Simulation summary

- single Cl-for-Ni substitution 0.2 Å under the mixed Al–Ni termination of NiAl(110), relaxed Cl position: off-site: rev-vdW-DF2 (remark: this method missed its lab check on pure metals) substitution energy (Cl taken from gaseous HCl minus ½ H2, Ni returned to ferromagnetic solid Ni) -0.37 eV, segregation energy (from the like site 4.2 Å deep, negative if this site is favored) -4.37 eV